Simulation summary

Within DFT (LDA), MoWS3Se (P3m1) (under biaxial strain of -0.8% in the (0001) plane) is found to have a theoretical minimum vertical band gap of 1.322 eV.

Within DFT-PBEsol, MoTiCSi (R3m) is found to have a heat of formation of -0.49 eV/atom.

A two-dimensional structure of PtSe2 (platinum diselenide) was studied in GFN1-xTB (tight binding), where its theoretical band-gap energy equals 1.01 eV.

delta-WN (P-6m2) (+1% biaxial strain in the (0001) plane) was studied in DFT-PBEsol, where its out-of-plane strain normal to (0001) equals -0.752 %.

A two-dimensional structure of Ga2Hg2SSe3 (lattice fixed to that of In2Ga2SSe3) was studied in DFT-HSE06, where its theoretical band-gap energy equals 0.00 eV.

CsLiWO4 (F-43m) was studied in AM05, where its bulk modulus equals 38 GPa.

Au3Pd (I4/mmm) (+1.5% uniaxial deformation along [001]) was studied in DFT-r2SCAN, where its near-Fermi-level density of states (DOS, window half-width ≈ 0.2 eV) equals 0.306 states/eV per atom, its Fermi-surface average of v_F equals 9.694 10⁵ m/s, its strain energy equals 0.447 meV atom⁻¹ and its uniaxial stress (tension positive) equals 0.563 GPa.

Hf3Zr2N5 (C2/m) was studied in DFT-PBE, where its minimum first-shell coordination distance d_min of Hf equals 2.239 Å and its longest Hf–neighbour distance in the first coordination sphere equals 2.278 Å.

Within SevenNet-0+D3(BJ) (machine-learned potential), Mg2GeSiO6 (R3) is found to have an atomic volume of 9.4 A^3/atom.

TiSiN2O (Cm) was studied in DFT-PBE, where its average distance from the Ti site to its 4 nearest neighbors equals 1.933 Å.

Fe2RuBC (Pnnm) was studied in DFT-PBE, where its maximum local spin moment equals 2.000 μ_B.

Nb2WC3 (P-3m1) was studied in rev-vdW-DF2, where its near-Fermi-level density of states (DOS, window half-width ≈ 0.2 eV) equals 0.415 states/eV per atom.